{"formula": "ordered Zr2CuAuAl0.5Ga1.5", "sg": "Cmm2, no. 35", "xc": "rMS-RPBEl", "remark": "doubtful: it includes the strain energy of another functional's geometry", "ΔE_mix vs. P-43m Zr4Au4AlGa3 and P-43m Zr4Cu4AlGa3 [meV per atom]": 14.31}
{"formula": "LaNiRuGe2", "sg": "I-4m2, no. 119", "xc": "GGA-PBEsol", "density of states N(E) averaged over approximately EF ± 0.2 eV [states/eV per atom]": 0.571, "Hill shear modulus [GPa]": 66.40, "Young's modulus E in the Hill approximation [GPa]": 169.3, "elastic stiffness coefficient c11 [GPa]": 204.5, "elastic stiffness coefficient c12 [GPa]": 93.19, "elastic stiffness coefficient c13 [GPa]": 95.47}
{"formula": "Ti4C3Ge", "sg": "P63/mmc", "xc": "SevenNet-0 (machine-learned potential)", "Hill shear modulus [GPa]": 95.10, "Young's modulus E in the Hill approximation [GPa]": 243.6, "elastic stiffness coefficient c11 [GPa]": 327.8, "elastic stiffness coefficient c12 [GPa]": 130.7, "elastic stiffness coefficient c13 [GPa]": 117.6, "elastic stiffness coefficient c33 [GPa]": 283.5}
{"formula": "Si4C", "sg": "C2/m, no. 12", "xc": "WC", "density of states N(E) averaged over approximately EF ± 0.4 eV [states/eV per atom]": 0.146}
{"formula": "ZrS2I2", "sg": "P-1, no. 2", "case": "two-dimensional crystal, thickness of 3 layers", "xc": "MS0", "ionization energy [eV]": 6.2}
{"formula": "Mg2C3 (magnesium sesquicarbide)", "sg": "C2/m, no. 12", "case": "(010) slab, film thickness 9.3 Å", "xc": "HSE03", "electron affinity (EA) [eV]": 2.2}
{"formula": "AuAgSn4", "sg": "C2/m, no. 12", "xc": "r²SCAN", "density of states N(E) averaged over approximately EF ± 0.4 eV [states/eV per atom]": 0.410}
{"formula": "Y6UO12", "sg": "R-3, no. 148", "case": "N_O defect (4-fold site), 1/24 substitution", "xc": "r²SCAN", "net magnetic moment of the simulation cell (spin only) [μ_B]": 1, "maximum atom-resolved spin moment [μ_B]": 0.548}
{"formula": "La2IrIn8", "sg": "Cmmm, no. 65", "xc": "r2SCAN+SOC", "density of states N(E) averaged over approximately EF ± 0.4 eV [states/eV per atom]": 0.387}
{"formula": "ordered LaPt2Ge0.5Si1.5", "sg": "P-4m2, no. 115", "case": "La_Pt (q = 0) defect (site 1 of 3), 30-site supercell", "xc": "r²SCAN", "average outward relaxation of the first-neighbor shell around the defect [Å]": 0.352, "maximum host-atom displacement Δr_max [Å]": 0.355}
{"formula": "MgCu3O4", "sg": "Pm-3m, no. 221", "xc": "WC", "density of states N(E) averaged over approximately EF ± 0.4 eV [states/eV per atom]": 0.530}
{"formula": "CsIF", "sg": "I4/mmm, no. 139", "xc": "GGA-PBEsol", "remark": "without LO-TO splitting", "highest-frequency Γ mode without LO–TO splitting [cm⁻¹]": 252}
{"formula": "Lu2O2Se (lutetium oxyselenide)", "sg": "P6_3/mmc, no. 194", "case": "(11-20) slab, film thickness 5.6 Å", "xc": "HSE", "surface formation energy [J m-2]": 1.1}
{"formula": "ordered In0.625Ga0.25Al0.125N", "sg": "P3m1, no. 156", "case": "V_Ga (q = 0) defect (site 2 of 2), 48-atom supercell, elemental reference states", "xc": "r²SCAN", "formation enthalpy [eV]": 6.7}
{"formula": "Sc10Ga3As3", "sg": "P-62m", "xc": "LDA", "remark": "doubtful: it includes the strain energy of another functional's geometry", "formation energy per atom [eV atom⁻¹]": -0.9}
{"formula": "TiSn3S4Se4", "sg": "C2, no. 5", "case": "Cu_i (q = 0) defect, 24-atom supercell, elemental reference states", "xc": "r²SCAN", "formation enthalpy [eV]": -0.6}
{"formula": "In3Ga3N5As", "sg": "Cm, no. 8", "case": "C_N defect (site 4 of 5), 1/15 substitution", "xc": "MACE-MPA-0 (machine-learned potential)", "substitution energy E_sub [eV]": 1.7}
{"formula": "HgZn2O3", "sg": "Fdd2, no. 43", "case": "(010) slab, film thickness 15.3 Å", "xc": "BEEF-vdW", "remark": "doubtful: it includes the strain energy of another functional's geometry", "surface formation energy [J m-2]": 0.7}
{"formula": "Pd5Ag2", "sg": "C2/c", "case": "(001) surface, 10.7 Å film", "xc": "HISS", "remark": "doubtful: it includes the strain energy of another functional's geometry", "surface formation energy [J m-2]": 1.4}
{"formula": "HfTi2VO8", "sg": "Immm, no. 71", "case": "(001) slab, film thickness 9.9 Å", "xc": "HSE", "electron affinity (EA) [eV]": 5.3}
{"formula": "Sn2GeCl8", "sg": "P2_1/c, no. 14", "xc": "r²SCAN", "harmonic mean of the directional hole effective masses [m₀]": 1.096}
{"formula": "Ag4CuIn3", "sg": "P3m1, no. 156", "case": "(11-20) slab, film thickness 4.6 Å", "xc": "r²SCAN", "remark": "doubtful", "density of states N(E) averaged over approximately EF ± 0.2 eV [states/eV per atom]": 0.386}
{"formula": "IrRh2Ni5", "sg": "I4/mmm, no. 139", "xc": "r²SCAN", "magnetization M [Bohr magnetons per atom]": 0.8}
{"formula": "La3Rh2", "sg": "R-3, no. 148", "case": "Zr_La defect (4-fold site), 1/18 substitution", "xc": "GGA-PBEsol", "substitution energy E_sub [eV]": 0.5}
{"formula": "FrRbMnF6", "sg": "F-43m", "xc": "r²SCAN", "lattice constant a [Å]": 8.880}
{"formula": "KAgOsCl6", "sg": "P312, no. 149", "xc": "r²SCAN", "lattice constant a [Å]": 6.732, "cell length c [Å]": 6.569}
{"formula": "Ca2MgAg4Al3", "sg": "P-4m2, no. 115", "case": "Ga_Mg defect, 1/4 substitution", "xc": "LDA", "density of states N(E) averaged over approximately EF ± 0.4 eV [states/eV per atom]": 0.518}
{"formula": "Y2SiS", "sg": "I41/amd", "case": "(100) surface, 11.2 Å film", "xc": "HSE", "remark": "doubtful: it includes the strain energy of another functional's geometry", "surface formation energy [J m-2]": 0.8}
{"formula": "InPS2Se2", "sg": "P1, no. 1", "case": "Zn_In defect, 1/6 substitution", "xc": "r²SCAN", "substitution energy E_sub [eV]": 1.1}
{"formula": "V3WRu2", "sg": "Cmmm, no. 65", "xc": "r2SCAN+SOC", "density of states N(E) averaged over approximately EF ± 0.4 eV [states/eV per atom]": 0.913}
{"formula": "ordered Ga0.4Al0.6P", "sg": "C2, no. 5", "case": "Ge_Al defect (site 2 of 2), 1/9 substitution", "xc": "HSE", "calculated largest eigenvalue gap in the neighborhood of the Fermi level [eV]": 2.190, "calculated energy of the lowest unoccupied state relative to the highest occupied state [eV]": 0.000}
{"formula": "antiperovskite Ca3GeN", "case": "Pb_Ge defect, 1/8 substitution", "xc": "r2SCAN+rVV10", "density of states N(E) averaged over approximately EF ± 0.4 eV [states/eV per atom]": 0.622}